Simulation summary

TiMoS<sub>3</sub>Te (P3m1, #156); HISS; magnetic moment 0.0 μB per atom
Hf<sub>3</sub>VC<sub>2</sub>Si<sub>2</sub> (P3m1, #156); LDA; magnetic moment 0.0 μB per atom
CrAgTe<sub>4</sub> (P2/m, #10); HSE06 (remark: not the ground state); magnetic moment 0.5 μB per atom
MoRuIrO<sub>6</sub> (P3m1, #156); PBEsol+U; magnetic moment 0.2 μB per atom
ZrWCoSi<sub>2</sub> (I-4m2, #119); r2SCAN; magnetic moment 0.4 μB per atom
Fe<sub>3</sub>Ni<sub>3</sub>Ga<sub>2</sub> (Fmmm, #69); PBEsol+SOC; magnetic moment 1.0 μB per atom
Hf<sub>2</sub>VS<sub>3</sub>Se<sub>3</sub> (R3, #146); r²SCAN+rVV10; magnetic moment 0.1 μB per atom
Tl<sub>2</sub>MnSnTe<sub>4</sub> (I-42m, #121); LDA; magnetic moment 0.0 μB per atom
Sr<sub>2</sub>CuAuO<sub>4</sub> (P4/mmm, #123); PBEsol; magnetic moment 0.0 μB per atom
MnSnS<sub>4</sub> (P2/m, #10), +4.5% shear strain between [010] and [001]; rev-vdW-DF2+SOC; magnetic moment 0.5 μB per atom
Ti2NbCo6Ga3 (Immm); LDA; magnetic moment 0.3 μB per atom
Ni2Cl5F3 (Cm); HSE06 (remark: not the ground state; doubtful); magnetic moment 0.2 μB per atom